Calculated properties

Ca and Hf co-doped wurtzite Al$_{0.67}$Sc$_{0.33}$N (4.17% and 4.17% of cation sites, respectively), σ = 0, single SQS configuration, Al$_{28}$Sc$_{16}$Hf$_{2}$Ca$_{2}$N$_{48}$; DFT (PBEsol) (remark: the same calculation in r2SCAN+rVV10 missed its lab check); electromechanical coupling kt² 26.7 %
Sr and Sn co-doped wurtzite GaN (8.33% and 8.33% of cation sites, respectively), σ = 0, single SQS configuration, Ga$_{40}$Sr$_{4}$Sn$_{4}$N$_{48}$; HSE06 hybrid DFT (remark: not checked against measurements); electromechanical coupling kt² 1.7 %
Be and Ge co-doped wurtzite GaN (4.17% and 4.17% of cation sites, respectively), σ = 0, single SQS configuration, Ga$_{44}$Be$_{2}$Ge$_{2}$N$_{48}$; HSE06 hybrid DFT (remark: not checked against measurements); electromechanical coupling kt² 1.4 %